1. Ag2In (Pmm2), -1.2% biaxial strain in the (100) plane: DFT-PBE average DOS within approximately ±0.4 eV of the Fermi level 0.307 states/eV per atom, mean in-plane stress σ∥ (positive = tensile) -1.218 GPa
2. W3MoS4Te4 (Pm): DFT-r2SCAN average DOS within approximately ±0.4 eV of the Fermi level 0.245 states/eV per atom
3. Cr3CuN (Pm-3m): DFT-r2SCAN (remark: doubtful: a missing or small moment may come from starting with too little spin, or none) average DOS within approximately ±0.4 eV of the Fermi level 1.116 states/eV per atom
4. TaV5C4Si2 (P-3m1): DFT-PBE average DOS within approximately ±0.4 eV of the Fermi level 0.639 states/eV per atom